DFT results

Formula; Symmetry; Case; Method; Remark; Result
monoclinic HfO₂; -; interstitial N atom paired with Ta substituting for Hf, ground-state configuration in each charge state; hybrid DFT (HSE06); "the pair may not be bound; the supercell may bias an open shell's anisotropy; not checked against measurements"; "(+3/+2) charge transition level above the VBM at -1.5% hydrostatic volume change 1.768 eV; (+3/+2) charge transition level above the VBM at +1.5% hydrostatic volume change 1.893 eV; (+3/+2) charge transition level above the VBM at -2% biaxial strain in the (001) plane 1.821 eV; (+3/+2) charge transition level above the VBM at +2% biaxial strain in the (001) plane 1.900 eV; (+3/+2) charge transition level above the VBM at -1% strain under uniaxial stress along [100] 1.819 eV; (+3/+2) charge transition level above the VBM at +1% strain under uniaxial stress along [100] 1.826 eV"
amorphous Ga₂O₃ (a-Ga₂O₃); -; "Ga atom (bonded to 4 O; 3.07 Å from the defect) at an O vacancy holding one H (charge +1; as H on metal; the missing O was bonded to 3 Ga; nearest metals Ga at 2.0 Å, Ga at 2.0 Å, Ga at 2.2 Å, Ga at 3.1 Å and Ga at 3.3 Å)"; LAK on r2SCAN geometries; "such values missed their lab check; a learned potential made the glass"; ⁷¹Ga QCC (C_Q) -18.9 MHz
near-surface diffusion of N deeper into Al/Ru-terminated RuAl(110); -; most weakly bound atom of a 5.3 atoms/nm² N adlayer (4 per cell), the rest remaining adsorbed, from its most stable subsurface site within 2.15 Å of the surface to its most stable site at a depth of 2.15–4.3 Å; RPBE on rescaled rev-vdW-DF2 geometries; "not checked against measurements; not the effective barrier, as the route passes a lower minimum that would trap the atom"; energy of the saddle point relative to the starting site, without zero-point energy 1.80 eV
ZrSiO4; I41/amd; N on O's site, charge +3, spin 1, about C1 symmetry, nucleus: O with 1 Si at 1.63 Å and 2 Zr at 2.12 to 2.35 Å, 2.7 Å from the atom with the most spin; DD-PBE0 on HSE06 geometries; "this charge is never the stable one; a lower, rearranged state exists"; "isotropic ¹⁷O hyperfine constant A_iso -4.44 MHz; electron–nuclear dipolar coupling constant T for ¹⁷O (A∥ = A_iso + 2T) -2.25 MHz; CQ(¹⁷O) -2.97 MHz; net unpaired spin inside the atomic Voronoi polyhedron 0.024 electrons"
unmodified nickel (111); -; ordered monolayer of the phosphonic acid C18H39O3P (R-PO(OH)2 → RPO3* + H2, R = octadecyl), grafting density 4.81 molecules/nm², 1 per simulation cell; optB88-vdW on rev-vdW-DF2 geometries; "not checked against measurements; uncertain by about 0.2 μB"; change in the ferromagnetic slab's spin magnetic moment on monolayer formation 0.6 μB per molecule
aqueous Si–N bond breaking in Si(NH₂)₂(OH)–N(SiH₃)₂ (model cluster for silicon nitride) by the HO₂⁻ ion without breaking its O–O bond; -; associative attack at 1 molar etchant, with 3 more water molecules included explicitly; r2SCAN-D4/SMD//B3LYP-D4; this method missed its lab check; "ΔGRC relative to isolated reactants (T = 25 °C) -11.1 kJ/mol; free energy of the Si–O bond-forming transition state TS1 relative to the isolated reactants at 25 °C 41.0 kJ/mol; relative Gibbs energy of intermediate 1 (adduct, 25 °C, separated reactants = 0) -2.9 kJ/mol; relative free energy at 25 °C of the adduct formed as the second intermediate, with the sum of the isolated reactants set to zero 42.1 kJ/mol; ΔG(separated reactants → Si-N cleavage TS3) at 25 °C 45.3 kJ/mol; ΔG of the product complex vs. separated reactants (25 °C) -37.9 kJ/mol"
a-SiO₂ with 4.1 surface OH sites per nm²; -; etch step (*O)3SiF + HF(g) + MeOH(g) → (*O)2SiF2 + *OH + CH3OH(g) (HF breaking the Si-O back bond, with MeOH as the proton's relay), Si site, starting coordination 1 F (1.58 Å) + 3 O (1.60, 1.61, 1.63 Å), rupture of the 1.63 Å bond, lateral cell area 1.45 nm²; r2SCAN+rVV10; "one patch of a glass that a learned potential made; one site of one small amorphous model; the reference surface relaxed to a lower form; the surface is metastable, as it has a lower form"; "highest occupied level of the slab relative to the vacuum level before reaction -8.31 eV; pre-reaction lowest unoccupied energy level of the slab with respect to vacuum -2.09 eV; highest occupied eigenvalue of the reacted slab, referenced to the vacuum level, with no gas-phase products present -8.38 eV; vacuum-aligned lowest unoccupied level of the product slab, free of gaseous products -2.05 eV"
interstitial O atom in the vicinity of the a-HfO₂/a-In₂O₃ interface; -; located 2.4 Å from interface 1 within a-HfO₂, at q = +2 bonded to 1 Hf + 2 O, at q = -2 bonded to 2 Hf + 2 In; TASK; "one site in one model; one charge is only metastable; the glass itself may hold the carrier; the defect moves or rebonds away from this site; its depth differs with its charge; the same calculation in HSE06 missed its lab check"; defect level (+2/+1) above EV of a-In₂O₃ -0.46 eV
first transition state in the aqueous cleavage of the Si-O bond of Si(OH)3-OB(OH)2 (a cluster model of borosilicate glass) by HO2⁻ (keeping its O-O bond); -; "3 further explicit waters, etchant at 1 mol/L, associative path; at this point: Si-O forms"; B3LYP-D4/C-PCM; -; "Si–O_LG distance (LG: leaving group) 1.688 Å; imaginary frequency magnitude 148 cm-1; incipient Si–O bond length 2.298 Å; angle between the incoming and leaving groups at the reaction center 178 degrees"
rearranged form of fluorinated α-Al2O3(1-102), with terminal F and bridging F, after adsorbing 4.9 HF per nm²; -; 1.22 nm² slab cell; r2SCAN+rVV10; "a rebuilt layer, which a real surface needn't reach; from a provisional projection"; "mean ICOHP prior to modification of the retained back-bonds to F and O neighbours, for surface Al later bound to 1 newly introduced F -5.67 eV; post-modification mean ICOHP of intact back-bonds to F and O at surface Al sites with 1 added F -4.87 eV"
HfO2/nitrided SiO2 on Si(001); -; "O atom (bonded to 2 Si at 1.64 to 1.65 Å with an angle of 142°; 2.0 Å from the defect's centre; at the Si/SiO2 interface at the channel's upper face) at a Si dangling bond (backed by two Si and one O) with added F (charge 0; 0.2 Å into the amorphous SiO2 from the Si/SiO2 interface at the channel's upper face) in a stack"; r2SCAN ΔSCF on HSE06 geometries; "atoms' shifts narrowly missed their lab check; one small model of the interface"; O 1s core-level shift relative to the same atom in the defect-free structure 0.18 eV
cleavage of SiH₃Cl* into SiH₃* + Cl* on a NiSi₂(111) slab terminated by Si and pre-covered by 1.7 PF₃ per nm²; -; slab cell with a surface area of 1.15 nm²; harmonic transition-state theory on rev-vdW-DF2; "this method missed its lab check on clean surfaces' barriers; only an estimate, as no saddle converged"; "log10 kf(200 °C) in s⁻¹ 7.0; log10 kf(300 °C) in s⁻¹ 7.7; log10 kf(400 °C) in s⁻¹ 8.3"